GeSb2STe3 in R3m, #160 | rev-vdW-DF2 | average volume per atom: 28.9 Å^3/atom
La8O4Se7S in P1, #1 | PBEsol | formation energy from the elements: -2.62 eV per atom
Li2PdAl in F-43m, neutral Pd vacancy, 32-atom cell, from the pure elements | PBE | energy of formation: 2.27 eV
TaC, (11-20) film, about 8 Å thick, with W for the outermost Ta | PBEsol | mean density of states in a window of roughly ±0.2 eV centred on E_F: 0.599 states/eV per atom
titanium cobalt iridium antimonide (Ti4Co3IrSb4) in P-43m, #215 | r2SCAN | average electron effective mass: 1.71 m0
rock-salt TiN, (001) surface, film 12.6 angstroms in thickness | WC (remark: doubtful: it includes the strain energy of another functional's geometry) | surface energy per unit area: 1.43 J/m²
scandium aluminum nitride (ScAlN2) in C2/m, #12 | PBEsol | average volume per atom: 9.9 Å^3/atom
cobalt nickel silicide (CoNi3Si8) in Pmmm, #47, neutral V_Ni defect (site 1 of 2), 24 atoms/cell | PBEsol | avg. 1NN radial relaxation around the defect (+ outward, − inward): -0.122 Å | largest displacement of a host atom: 0.144 Å
Sn2CGe in P-4m2, #115, neutral C_Ge defect, 32-atom supercell, elemental reference states | PET-MAD-S 1.6 (machine-learned potential) | energy of formation: 1.58 eV
titanium carbide (Ti2C) in Fd-3m, #227, (001) surface, film 6.5 angstroms in thickness | r2SCAN | mean density of states in a window of roughly ±0.2 eV centred on E_F: 0.742 states/eV per atom
AgIn, (100) film, about 7 Å thick (on the ordered crystal's own axes), with Ga for the outermost In | LDA | theoretical band-gap energy: 0.00 eV
tin silicide (SnSi3) in R3m, #160, (11-20) surface, 4.0 Å thick hydrogen-passivated film | PBEsol | nucleus-to-nucleus film thickness excluding hydrogen atoms: 2.116 Å | minimum pair distance r_min (H atoms omitted): 2.343 Å
strontium calcium aluminum oxide (SrCaAl2O6) in P4/mmm, #123, neutral V_O defect (site 2 of 2), 30-atom supercell, elemental reference states | MACE-MPA-0 (machine-learned potential) | energy of formation: 0.05 eV
EuGa4 intermetallic in I4/mmm, #139 | PET-OMat-S (machine-learned potential) | formation energy from the elements: -0.45 eV per atom
Se2SiO6 in P2_1/c, #14 | SevenNet-l3i5 (machine-learned potential) | formation energy from the elements: -1.36 eV per atom
rhombohedral GeTe, (11-20) surface, film 6.3 angstroms in thickness | r2SCAN | theoretical band-gap energy: 0.79 eV; vs measured: bulk GeTe (R3m): optical gap 0.8 eV (crystalline, approximate absorption edge, probably Burstein-shifted above the true gap)